Calculated properties

- second transition state in the aqueous cleavage of the Si-O bond of SiH2(OH)-OSiH3 (a cluster model of hydrogen silsesquioxane) by HF with H3O⁺, 3 further explicit waters, etchant at 1 mol/L, its parts already together, associative path; at this point: H transfer: B3LYP-D4/C-PCM interatomic distance r(Si-O) for the bond to the departing group 1.809 angstrom, magnitude of the unstable-mode frequency 393 cm⁻¹
- third intermediate in the aqueous cleavage of the Si-O bond of Si(OH)3-OSn(OH)3 (a cluster model of a silicate of Sn) by water (helped by H3PO4), 3 further explicit waters, etchant at 1 mol/L, associative path; at this point: adduct: B3LYP-D4/C-PCM interatomic distance r(Si-O) for the bond to the departing group 1.849 angstrom
- first transition state in the aqueous cleavage of the Si-O bond of Si(OSiH3)(CH3)2-OSiH3 (a cluster model of a low-k organosilicate) by HF, 3 further explicit waters, etchant at 1 mol/L, associative path; at this point: Si-F forms and 2 H transfers: B3LYP-D4/C-PCM interatomic distance r(Si-O) for the bond to the departing group 1.711 angstrom, magnitude of the unstable-mode frequency 522 cm⁻¹, r(Si–F, forming) 1.889 angstrom, angle between the forming bond and the leaving-group bond 84 deg
- transition state 2 of the aqueous-phase Si(OH)₃-OSiH₃ + HF reaction (Si–O scission, cluster model of SiO₂), no further explicit waters, etchant at 1 mol/L, associative path; at this point: Si-O breaks and H transfer: B3LYP-D4/C-PCM interatomic distance r(Si-O) for the bond to the departing group 1.891 angstrom, magnitude of the unstable-mode frequency 1336 cm⁻¹